First-principles data

PH adspecies on the Si termination of tetragonal MoSi2(112) / rev-vdW-DF2 / net Bader charge on the adsorbate -0.66 e / work function change on adsorption (one adsorbate per 1.24 nm²) 0.11 eV / highest harmonic wavenumber of the adsorbate 2217 cm-1
MoCl5 on O/Mo(110) at an O precoverage of 6.2 atoms/nm², A = 1.12 nm² / rev-vdW-DF2 (remark: the layer rearranges into a higher form than its reference, and a lower one may exist; it may split as it lands) / net Bader charge on the adsorbate -1.48 e / work function change on adsorption 0.85 eV / highest harmonic wavenumber of the adsorbate 337 cm-1
HNMe2 adsorbed on Ru(0001), with a full layer of H in fcc hollows, molecular adsorbate, areal density 0.99 nm⁻² / r²SCAN+rVV10 / net Bader charge on the adsorbate 0.13 e / work function change on adsorption -0.98 eV
iPr-amd adsorbed on Co(0001), iPr-amd: N,N'-diisopropylacetamidinate / rev-vdW-DF2 / net Bader charge on the adsorbate -0.46 e / work function change on adsorption (one adsorbate per 1.33 nm²) -1.23 eV / highest harmonic wavenumber of the adsorbate 3117 cm-1
MoF6(ads) on surface-fluorinated α-phase Al2O3(0001) with 15.3 bridging F per 100 Å², molecular adsorbate, areal density 0.73 nm⁻² / r²SCAN+rVV10 / net Bader charge on the adsorbate 0.00 e / vacuum level shift on adsorption -0.01 eV
O2/Ir(111) with 1.2 EtCp nm⁻² preadsorbed, A = 1.61 nm² / rev-vdW-DF2 / net Bader charge on the adsorbate -0.78 e / work function change on adsorption 0.14 eV / highest harmonic wavenumber of the adsorbate 639 cm-1
Pt(MeCp)Me3 adsorbed on bare θ-TaN(0001), ending in Ta, molecular adsorbate, areal density 1.12 nm⁻² / r²SCAN+rVV10 (remark: partly dissociated, with a bond stretched by over 18%; the surface is metastable, as it has a lower form; at best metastable, as a reacted form is lower in r2SCAN+rVV10) / net Bader charge on the adsorbate -1.71 e / work function change on adsorption -1.49 eV
HfI4 on hydroxylated α-quartz SiO2(0001) with 9.7 geminal (Q2) silanols per nm², molecular adsorbate, areal density 0.70 nm⁻² / r²SCAN+rVV10 / net Bader charge on the adsorbate 0.07 e / vacuum level shift on adsorption 0.43 eV
Al(CH3CH(CH2)CH3)Cp adsorbed on Al/Ni-terminated NiAl(110) / rev-vdW-DF2 / net Bader charge on the adsorbate 0.41 e / work function change on adsorption (one adsorbate per 1.64 nm²) -0.32 eV / highest harmonic wavenumber of the adsorbate 3128 cm-1
C2H2 adsorbed on H-terminated Si(100)-(2×1) with one H per dimer atom, molecular adsorbate, areal density 0.85 nm⁻² / r²SCAN+rVV10 (remark: at best metastable, as a reacted form is lower in r2SCAN+rVV10; some Bader basins are ill defined) / net Bader charge on the adsorbate 0.00 e
C2/NiSi(111) with mixed Ni/Si termination / rev-vdW-DF2 / net Bader charge on the adsorbate -2.66 e / work function change on adsorption (one adsorbate per 1.16 nm²) 0.00 eV / highest harmonic wavenumber of the adsorbate 1154 cm-1
CHC* on Co/Si-terminated CoSi(100) precovered with 9.4 SiCl/nm², A = 1.17 nm² / rev-vdW-DF2 (remark: the layer rearranges into a higher form than its reference, and a lower one may exist) / net Bader charge on the adsorbate -1.54 e / work function change on adsorption 0.35 eV / highest harmonic wavenumber of the adsorbate 2949 cm-1
(dimethylamino)silane on clean Cu(100), molecular adsorbate, areal density 0.99 nm⁻² / r²SCAN+rVV10 / net Bader charge on the adsorbate -0.24 e / work function change on adsorption -0.62 eV
Ta(CO)/Al3Ta(110) (Al-terminated) / rev-vdW-DF2 / net Bader charge on the adsorbate -1.48 e / work function change on adsorption (one adsorbate per 1.4 nm²) 0.28 eV / highest harmonic wavenumber of the adsorbate 1359 cm-1
AlEt3 adsorbed on 4H-SiC(0001), with one OH on each top Si atom, molecular adsorbate, areal density 1.02 nm⁻² / r²SCAN+rVV10 (remark: an idealized termination) / net Bader charge on the adsorbate 0.07 e / vacuum level shift on adsorption 0.68 eV
Pt(MeCp)Me3 adsorbed on amorphous InGaZnO4 with 6.9 OH per nm², coverage 0.86 per nm², intact / r²SCAN+rVV10 (remark: one small patch, and a learned potential made the glass; the surface is metastable, as it has a lower form) / net Bader charge on the adsorbate 0.03 e / vacuum level shift on adsorption -0.17 eV
MoCl5/(2×1)-O/W(110) with half a monolayer of threefold-site O, molecular adsorbate, areal density 0.88 nm⁻² / r²SCAN+rVV10 (remark: at best metastable, as a reacted form is lower in r2SCAN+rVV10) / net Bader charge on the adsorbate -0.66 e / work function change on adsorption 0.40 eV / magnitude of the adsorbate's Hirshfeld spin moment 2.01 μB
HF/m-WO3(001) (clean surface), molecular adsorbate, areal density 0.92 nm⁻² / r²SCAN+rVV10 / net Bader charge on the adsorbate -0.01 e / vacuum level shift on adsorption -0.01 eV
CH3C/CoSi2(110) with mixed Co/Si termination / rev-vdW-DF2 / net Bader charge on the adsorbate -1.52 e / work function change on adsorption (one adsorbate per 1.21 nm²) -0.31 eV / highest harmonic wavenumber of the adsorbate 2998 cm-1
Rh(CH3CH(CH2)CH3)(PF3)2 adsorbed on the Al/Rh-terminated RhAl(110) surface / rev-vdW-DF2 / net Bader charge on the adsorbate -0.81 e / work function change on adsorption (one adsorbate per 1.77 nm²) 0.05 eV / highest harmonic wavenumber of the adsorbate 3003 cm-1
3-hexyne adsorbed on TiN(111), with a full layer of O in the places of the next N, and H on one O in three, coverage 0.62 per nm², intact / r²SCAN+rVV10 (remark: an idealized termination) / net Bader charge on the adsorbate 0.05 e / work function change on adsorption -0.05 eV
atomic Mo adsorbed on Si-terminated Mo3Si(110) / rev-vdW-DF2 / net Bader charge on the adsorbate 0.18 e / work function change on adsorption (one adsorbate per 1.35 nm²) -0.20 eV / highest harmonic wavenumber of the adsorbate 201 cm-1
PH2 adsorbed on Al-terminated θ-CuAl2(001) / rev-vdW-DF2 / net Bader charge on the adsorbate -0.84 e / work function change on adsorption (one adsorbate per 1.46 nm²) -0.10 eV / highest harmonic wavenumber of the adsorbate 2290 cm-1
GaMe3 adsorbed on hydroxylated hexagonal La2O3(0001), with 10.0 OH per nm², molecular adsorbate, areal density 0.83 nm⁻² / r²SCAN+rVV10 (remark: one of several forms of this termination; the surface is metastable, as it has a lower form; a bond of the surface opens) / net Bader charge on the adsorbate -0.10 e / vacuum level shift on adsorption 0.71 eV